DFT results

| Compound | System | Theory | Remark | Energy of the segregated solute minus that of the solute on a substitutional site in bulk Cu [eV] |
|---|---|---|---|---|
| Bi at the Σ13 (431)[-111] symmetric tilt grain boundary in fcc Cu | substituting on the most compressed Cu site, one solute atom per 0.98 nm² | DFT-r2SCAN | this method missed its lab check | -0.09 |